DFT results

CaZn2TeO6 [R3]
functional: r²SCAN
15 component of the elastic stiffness tensor in Voigt notation: 19.3 GPa

CuGa4AlTe8 [P-42m]
functional: r²SCAN+rVV10 and r²SCAN
11 component of the elastic stiffness tensor in Voigt notation: 59.0 GPa
12 component of the elastic stiffness tensor in Voigt notation: 32.8 GPa
13 component of the elastic stiffness tensor in Voigt notation: 27.6 GPa
33 component of the elastic stiffness tensor in Voigt notation: 57.9 GPa
44 component of the elastic stiffness tensor in Voigt notation: 29.2 GPa
66 component of the elastic stiffness tensor in Voigt notation: 34.8 GPa

BaNiIrO6 [P312]
functional: r²SCAN+U and HSE06
11 component of the elastic stiffness tensor in Voigt notation: 195 GPa
12 component of the elastic stiffness tensor in Voigt notation: 90.7 GPa
13 component of the elastic stiffness tensor in Voigt notation: 65.8 GPa
33 component of the elastic stiffness tensor in Voigt notation: 137 GPa
44 component of the elastic stiffness tensor in Voigt notation: 35.3 GPa
15 component of the elastic stiffness tensor in Voigt notation: -15.9 GPa

AgAlSiS4 [I-4]
functional: r²SCAN
11 component of the elastic stiffness tensor in Voigt notation: 65.4 GPa
12 component of the elastic stiffness tensor in Voigt notation: 23.4 GPa
13 component of the elastic stiffness tensor in Voigt notation: 40.3 GPa
33 component of the elastic stiffness tensor in Voigt notation: 62.7 GPa
44 component of the elastic stiffness tensor in Voigt notation: 26.9 GPa
66 component of the elastic stiffness tensor in Voigt notation: 22.5 GPa

Hg2Cd3SeS4 [I-4m2]
functional: r²SCAN+rVV10 and r²SCAN
11 component of the elastic stiffness tensor in Voigt notation: 86.4 GPa
12 component of the elastic stiffness tensor in Voigt notation: 41.0 GPa
13 component of the elastic stiffness tensor in Voigt notation: 55.7 GPa
33 component of the elastic stiffness tensor in Voigt notation: 70.2 GPa
44 component of the elastic stiffness tensor in Voigt notation: 18.5 GPa
66 component of the elastic stiffness tensor in Voigt notation: 7.9 GPa

AgBiCu2F8 [I422]
functional: r²SCAN and HSE06
11 component of the elastic stiffness tensor in Voigt notation: 99.9 GPa
12 component of the elastic stiffness tensor in Voigt notation: 56.9 GPa
13 component of the elastic stiffness tensor in Voigt notation: 68.6 GPa
33 component of the elastic stiffness tensor in Voigt notation: 150 GPa
44 component of the elastic stiffness tensor in Voigt notation: 14.6 GPa
66 component of the elastic stiffness tensor in Voigt notation: 28.1 GPa

BaSrMgAsP [Cmc21]
functional: r²SCAN+rVV10 and r²SCAN
11 component of the elastic stiffness tensor in Voigt notation: 95.6 GPa
12 component of the elastic stiffness tensor in Voigt notation: 31.2 GPa
13 component of the elastic stiffness tensor in Voigt notation: 24.2 GPa
22 component of the elastic stiffness tensor in Voigt notation: 79.0 GPa
23 component of the elastic stiffness tensor in Voigt notation: 30.6 GPa
33 component of the elastic stiffness tensor in Voigt notation: 53.6 GPa

Mg2HfSnO6 [R3]
functional: r²SCAN
15 component of the elastic stiffness tensor in Voigt notation: -3.5 GPa

MnSc2Se2S2 [Cm]
functional: r²SCAN and PBEsol+U
44 component of the elastic stiffness tensor in Voigt notation: 41.6 GPa
55 component of the elastic stiffness tensor in Voigt notation: 40.4 GPa
66 component of the elastic stiffness tensor in Voigt notation: 22.5 GPa
15 component of the elastic stiffness tensor in Voigt notation: 0.2 GPa
25 component of the elastic stiffness tensor in Voigt notation: 1.3 GPa
35 component of the elastic stiffness tensor in Voigt notation: -0.9 GPa

Be2GeSiP4 [I-4]
functional: r²SCAN
16 component of the elastic stiffness tensor in Voigt notation: 0.3 GPa

Cd4Te3Se [Pmm2]
functional: r²SCAN+rVV10 and r²SCAN
44 component of the elastic stiffness tensor in Voigt notation: 19.6 GPa
55 component of the elastic stiffness tensor in Voigt notation: 19.6 GPa
66 component of the elastic stiffness tensor in Voigt notation: 8.1 GPa

Au2(SeO3)2(SeO4) [Cmc21]
functional: r²SCAN+rVV10 and r²SCAN
44 component of the elastic stiffness tensor in Voigt notation: 5.9 GPa
55 component of the elastic stiffness tensor in Voigt notation: 18.7 GPa
66 component of the elastic stiffness tensor in Voigt notation: 9.2 GPa

Sn4TeS3 [Pm]
functional: r²SCAN+rVV10 and r²SCAN
46 component of the elastic stiffness tensor in Voigt notation: -1.3 GPa

LaCoSeO6 [P312]
functional: r²SCAN+U
11 component of the elastic stiffness tensor in Voigt notation: 294 GPa
12 component of the elastic stiffness tensor in Voigt notation: 135 GPa
13 component of the elastic stiffness tensor in Voigt notation: 105 GPa
33 component of the elastic stiffness tensor in Voigt notation: 238 GPa
44 component of the elastic stiffness tensor in Voigt notation: 63.6 GPa
15 component of the elastic stiffness tensor in Voigt notation: -30.7 GPa

Hg2CdS3 [Cc]
functional: r²SCAN+rVV10 and r²SCAN
11 component of the elastic stiffness tensor in Voigt notation: 86.1 GPa
12 component of the elastic stiffness tensor in Voigt notation: 52.9 GPa
13 component of the elastic stiffness tensor in Voigt notation: 48.3 GPa
22 component of the elastic stiffness tensor in Voigt notation: 86.1 GPa
23 component of the elastic stiffness tensor in Voigt notation: 48.4 GPa
33 component of the elastic stiffness tensor in Voigt notation: 91.2 GPa

MgCdO2 [Cm]
functional: r²SCAN
46 component of the elastic stiffness tensor in Voigt notation: 13.9 GPa